DFT results

RbLi6NbO6 [R-3m]
functional: r²SCAN
VB1–VB2 splitting: 0.14 eV

CsH2PO3Se [Cm]
functional: r²SCAN
VB1–VB2 splitting: 0.00 eV

Li10N3Br [P-6m2]
functional: r²SCAN
VB1–VB2 splitting: 0.20 eV

ordered Hf0.75Ti0.25S2 [R-3m]
functional: r²SCAN+rVV10
VB1–VB2 splitting: 0.00 eV

Cs4Ti3S14 [C2/c]
functional: r²SCAN+rVV10
VB1–VB2 splitting: 0.10 eV

Li2SnP2O7 [P-1]
functional: r²SCAN
VB1–VB2 splitting: 0.05 eV

ZnIr2S4 [Fd-3m]
functional: r²SCAN
VB1–VB2 splitting: 0.00 eV

C7H16N2O4 [P21]
functional: r²SCAN+rVV10
VB1–VB2 splitting: 0.00 eV

RbTl2TaCl8 [P2/m]
functional: r²SCAN+rVV10
VB1–VB2 splitting: 0.39 eV

KCaSbCl6 [P312]
functional: r²SCAN+rVV10
VB1–VB2 splitting: 1.17 eV

Cs3AlSb2 [Ibam]
functional: r²SCAN+rVV10
VB1–VB2 splitting: 0.16 eV

RaTa2O6 [Pbam]
functional: r²SCAN
VB1–VB2 splitting: 0.00 eV

Rb2CdPb [Cmcm]
functional: r²SCAN
VB1–VB2 splitting: 0.38 eV

Cs2Zn3S4 [Ibam]
functional: r²SCAN+rVV10
VB1–VB2 splitting: 0.00 eV

Al(OH)2Cl·2H2O [C2/c]
functional: r²SCAN+rVV10
VB1–VB2 splitting: 0.00 eV

NaHg2IO6 [R-3]
functional: r²SCAN
VB1–VB2 splitting: 0.00 eV

K2TlDyI6 [R3]
functional: r²SCAN+rVV10
VB1–VB2 splitting: 0.33 eV

Cs2BaPb2S4 [C2/m]
functional: r²SCAN+rVV10
VB1–VB2 splitting: 0.47 eV

BaSrAsBr [R3m]
functional: r²SCAN+rVV10
VB1–VB2 splitting: 0.00 eV

PdIBr [P2_1/c]
functional: r²SCAN+rVV10
VB1–VB2 splitting: 0.09 eV

K5CuAs2 [P6_3/mmc]
functional: r²SCAN+rVV10
VB1–VB2 splitting: 0.00 eV

CsMnO4 [Pnma]
functional: r²SCAN
VB1–VB2 splitting: 0.00 eV

Tl4CaU3O12 [Im-3m]
functional: r²SCAN
VB1–VB2 splitting: 0.00 eV

HfSnSe3 [Pnma]
functional: r²SCAN+rVV10
VB1–VB2 splitting: 0.04 eV